Pb3Mg2S5 (R-3m, rhombohedral) / rev-vdW-DF2 / theoretical E_gap: 0.5 eV